Calculated properties

| compound | system | theory | remark | result |
|---|---|---|---|---|
| [LaF₃(H₂O)₅] = [LaF₃(OH)(H₂O)₃]⁻ + H₂O + H⁺ in water | - | PBE0-D3(BJ)/SMD//B3LYP-D4 with 12 explicit outer waters | the same calculation in ωB97M-V/SMD missed its lab check; the method's mean absolute error on like measurements is 2.2 log units | pKa at 25 °C 10.6 |
| the aqueous equilibrium [InCl3(H2O)3] ⇌ [InCl3(OH)(H2O)2]⁻ + H⁺ | - | DLPNO-CCSD(T)/CBS//B3LYP-D4 plus ωB97M-V/SMD solvation with no outer waters and a literature proton hydration energy | the same calculation in ωB97M-V/SMD missed its lab check; the method's mean absolute error on like measurements is 4.4 log units | pKa at 25 °C 7.1 |
| ionization equilibrium [Cu(C₂H₈N₂)(H₂O)]⁺ ⇌ H⁺ + [Cu(C₂H₈N₂)(OH)] in aqueous media | ligand, in any protonation state: ethylenediamine | ωB97M-V/SMD//B3LYP-D4 with no outer waters and a literature proton hydration energy | this method missed its lab check; the method's mean absolute error on like measurements is 4.1 log units | pKa at 25 °C 10.6; standard Gibbs energy of reaction at 25 °C 60.6 kJ/mol |
| [Ce(NO₃)(H₂O)₈]²⁺ = [Ce(NO₃)(OH)(H₂O)₆]⁺ + H₂O + H⁺ (aqueous) | ligand, in any protonation state: nitrate | r2SCAN-D4/SMD//B3LYP-D4 with no outer waters and a literature proton hydration energy | the same calculation in ωB97M-V/SMD missed its lab check; the method's mean absolute error on like measurements is 4.0 log units; Ce's f orbital was held fixed, which can move it by several kJ/mol | pKa at 25 °C 4.6 |
| [ReO₃F(H₂O)₂] = [ReO₃F(OH)]⁻ + H₂O + H⁺ in water | - | DLPNO-CCSD(T)/CBS//B3LYP-D4 plus ωB97M-V/SMD solvation with no outer waters and a literature proton hydration energy | the same calculation in ωB97M-V/SMD missed its lab check; the method's mean absolute error on like measurements is 4.4 log units | pKa at 25 °C 0.9 |
| [RuO₂(H₂O)₄]²⁺ = [RuO₂(OH)(H₂O)₂]⁺ + H₂O + H⁺ (aqueous) | - | PBE0-D3(BJ)/SMD//B3LYP-D4 with 12 explicit outer waters | the same calculation in ωB97M-V/SMD missed its lab check; the method's mean absolute error on like measurements is 2.2 log units; a closed shell was kept, though an open one is lower | pKa at 25 °C -6.5 |
| aqueous acid–base equilibrium [TaO(OH)₃(H₂O)₂] ⇌ H⁺ + [TaO(OH)₄(H₂O)]⁻ | - | PBE0-D3(BJ)/SMD//B3LYP-D4 with no outer waters and a literature proton hydration energy | the same calculation in ωB97M-V/SMD missed its lab check; the method's mean absolute error on like measurements is 4.1 log units | pKa at 25 °C 7.3 |
| the aqueous equilibrium [GeCl3(OH)2]⁻ + H2O ⇌ [GeCl3(OH)3]²⁻ + H⁺ | - | ωB97M-V/SMD//B3LYP-D4 with 12 explicit outer waters plus a DLPNO-CCSD(T) correction found without them | the same calculation in ωB97M-V/SMD missed its lab check; the method's mean absolute error on like measurements is 1.9 log units | pKa at 25 °C 9.6 |
| the aqueous equilibrium [Pd(OH)3(H2O)3]⁺ ⇌ [Pd(OH)4(H2O)2] + H⁺ | - | PBE0-D3(BJ)/SMD//B3LYP-D4 with 12 explicit outer waters | the same calculation in ωB97M-V/SMD missed its lab check; the method's mean absolute error on like measurements is 2.2 log units | pKa at 25 °C 2.8 |
| the aqueous equilibrium [VOF3(HF)(H2O)] ⇌ [VOF4(H2O)]⁻ + H⁺ | - | PBE0-D3(BJ)/SMD//B3LYP-D4 with no outer waters and a literature proton hydration energy | the same calculation in ωB97M-V/SMD missed its lab check; the method's mean absolute error on like measurements is 4.1 log units | pKa at 25 °C -8.5 |
| the aqueous equilibrium [Ir(OH)4(H2O)2]⁻ ⇌ [Ir(OH)5(H2O)]²⁻ + H⁺ | - | ωB97M-V/SMD//B3LYP-D4 with 12 explicit outer waters | this method missed its lab check; the method's mean absolute error on like measurements is 1.6 log units | pKa at 25 °C 11.0; standard Gibbs energy of reaction at 25 °C 62.6 kJ/mol |
| the aqueous equilibrium C3H8NO2S⁺ ⇌ C3H7NO2S + H⁺ | ligand, in any protonation state: L-cysteinate | ωB97M-V/SMD//B3LYP-D4 with no outer waters and a literature proton hydration energy | this method missed its lab check; the method's mean absolute error on like measurements is 3.0 log units | pKa at 25 °C -0.3; standard Gibbs energy of reaction at 25 °C -1.8 kJ/mol |
| aqueous acid–base equilibrium [SnCl₂(OH)₂(H₂O)₂] ⇌ H⁺ + [SnCl₂(OH)₃(H₂O)]⁻ | - | ωB97M-V/SMD//B3LYP-D4 with 12 explicit outer waters | this method missed its lab check; the method's mean absolute error on like measurements is 1.6 log units | pKa at 25 °C 2.2; standard Gibbs energy of reaction at 25 °C 12.5 kJ/mol |
| ionization equilibrium [Ga(C₆H₄O₂)(H₂O)₄]⁺ ⇌ H⁺ + [Ga(C₆H₄O₂)(OH)(H₂O)₃] in aqueous media | ligand, in any protonation state: catecholate | ωB97M-V/SMD//B3LYP-D4 with no outer waters and a literature proton hydration energy | this method missed its lab check; the method's mean absolute error on like measurements is 4.1 log units | pKa at 25 °C 0.2; standard Gibbs energy of reaction at 25 °C 1.0 kJ/mol |
| aqueous acid–base equilibrium [WO₂F(OH)(H₂O)₂] ⇌ H⁺ + [WO₂F(OH)₂(H₂O)]⁻ | - | ωB97M-V/SMD//B3LYP-D4 with no outer waters and a literature proton hydration energy | this method missed its lab check; the method's mean absolute error on like measurements is 4.1 log units | pKa at 25 °C 0.9; standard Gibbs energy of reaction at 25 °C 5.2 kJ/mol |
| ionization equilibrium [Ca(H₂PO₄)(H₂O)₇]⁺ ⇌ H⁺ + [Ca(HPO₄)(H₂O)₇] in aqueous media | ligand, in any protonation state: phosphate | ωB97M-V/C-PCM//B3LYP-D4 with no outer waters and a literature proton hydration energy | the same calculation in ωB97M-V/SMD missed its lab check | pKa at 25 °C 6.6 |
| the aqueous equilibrium [Si(C2O4)(OH)3]⁻ + H2O ⇌ [Si(C2O4)(OH)4]²⁻ + H⁺ | ligand, in any protonation state: oxalate | ωB97M-V/SMD//B3LYP-D4 with 12 explicit outer waters | this method missed its lab check; the method's mean absolute error on like measurements is 1.6 log units | pKa at 25 °C 8.1; standard Gibbs energy of reaction at 25 °C 46.1 kJ/mol |
| aqueous acid–base equilibrium [Zn(C₂H₆O₇P₂)(H₂O)₄] ⇌ H⁺ + [Zn(C₂H₅O₇P₂)(H₂O)₄]⁻ | ligand, in any protonation state: 1-hydroxyethane-1,1-diphosphonate | PBE0-D3(BJ)/SMD//B3LYP-D4 with no outer waters and a literature proton hydration energy | the same calculation in ωB97M-V/SMD missed its lab check; the method's mean absolute error on like measurements is 4.1 log units | pKa at 25 °C 5.2 |
| aqueous-phase conversion of [TiO(OH)₃]⁻ to [TiO(OH)₄]²⁻ that consumes H₂O and liberates H⁺ | - | LC-ωPBE-D3(BJ)/SMD//B3LYP-D4 with no outer waters and a literature proton hydration energy | the same calculation in ωB97M-V/SMD missed its lab check; the method's mean absolute error on like measurements is 4.1 log units | pKa at 25 °C 21.7 |
| the aqueous equilibrium [CdF3(H2O)2]⁻ ⇌ [CdF3(OH)]²⁻ + H2O + H⁺ | - | r2SCAN-D4/SMD//B3LYP-D4 with no outer waters and a literature proton hydration energy | the same calculation in ωB97M-V/SMD missed its lab check; the method's mean absolute error on like measurements is 4.0 log units | pKa at 25 °C 14.5 |
| aqueous ionization of [Ce(C₂O₄)(H₂O)₆]⁺ to [Ce(C₂O₄)(OH)(H₂O)₄] and H⁺ accompanied by H₂O loss | ligand, in any protonation state: oxalate | PBE0-D3(BJ)/SMD//B3LYP-D4 with 12 explicit outer waters | the same calculation in ωB97M-V/SMD missed its lab check; the method's mean absolute error on like measurements is 2.2 log units | pKa at 25 °C 5.6 |
| the aqueous equilibrium [Mn(OH)3(H2O)2]⁻ ⇌ [Mn(OH)4]²⁻ + H2O + H⁺ | - | r2SCAN-D4/SMD//B3LYP-D4 with 12 explicit outer waters | the same calculation in ωB97M-V/SMD missed its lab check; the method's mean absolute error on like measurements is 2.6 log units | pKa at 25 °C 11.6 |
| dissociation of C₂H₇O₇P₂⁻ into H⁺ and C₂H₆O₇P₂²⁻ in water | ligand, in any protonation state: 1-hydroxyethane-1,1-diphosphonate | PBE0-D3(BJ)/SMD//B3LYP-D4 with 12 explicit outer waters | the method's mean absolute error on like measurements is 1.6 log units | pKa at 25 °C 0.8 |
| the aqueous equilibrium [Hf(OH)2(H2O)6]²⁺ ⇌ [Hf(OH)3(H2O)4]⁺ + H2O + H⁺ | - | ωB97M-V/C-PCM//B3LYP-D4 with no outer waters and a literature proton hydration energy | the same calculation in ωB97M-V/SMD missed its lab check | pKa at 25 °C -5.8 |